First-principles data

Formula	System	Functional	Longitudinal wave velocity along the c axis at constant electric displacement [km/s]
(B, Lu)-codoped w-AlN with B on 8.33% and Lu on 8.33% of cation sites	fully relaxed Al40B4Lu4N48 supercell, one special quasi-random structure	DFT-PBEsol	9.16
(Zn, Sn)-codoped w-AlN with Zn on 12.5% and Sn on 12.5% of cation sites	fully relaxed Al36Zn6Sn6N48 supercell, one special quasi-random structure	DFT (LDA)	9.13